Re (space group P6$_3$/mmc), substitutional chromium
functional: RPBE on r²SCAN geometries
Cr site moment, m(Cr): 0.73 μ_B

Ta2C (space group P-3m1), Cr on Ta's site
functional: RPBE on r²SCAN geometries
Cr site moment, m(Cr): 1.18 μ_B